Simulation summary

| crystal | space group | system | method | surface energy [J/m2] |
|---|---|---|---|---|
| hexagonal Pt3Pd(0001) surface | P6_3/mmc | 4.6 Å slab | r2SCAN+SOC | 1.5 |